First-principles data

a vacuum-separated HfO2 (001) slab containing 6 cation layers and constructed from the monoclinic structure (space group P21/c) (2×1 cell, bare, doped with 1 N for O and 1 F for O per 53 Å² cell, dopants in the middle layers) was studied in r²SCAN+rVV10 (remark: not checked against measurements), where its ΔE_sol for host + HF + NH3 → N-doped host + H2O equals 1.985 eV per N and its magnitude of the doping-induced change in the vacuum-level step equals 0.46 eV. an unsupported (101) nanosheet comprising 6 cationic layers of t-Hf0.5Zr0.5O2 (P42/nmc) (indexed on a 3.6 × 3.6 × 5.2 Å cell, Hf and Zr in alternate planes, with 2 H2O taken up on each face, doped with 2 N for O and 1 O vacancy per 45 Å² cell, dopants in the outermost cation layer at the face with the higher vacuum level before doping) was studied in r²SCAN+rVV10 (remark: not checked against measurements), where its N solution energy E_sol (NH3 as source, H2O as by-product) equals 1.286 eV per N.